Nb$_3$CN$_2$ (space group No. 164) by DFT-PBEsol => volume per atom 10.7 Å3/atom
Ti$_5$CoSb$_2$ (space group No. 140), biaxially strained by -3% in the (100) plane by PET-OMAD-S (machine-learned potential) => volume per atom 16.1 Å3/atom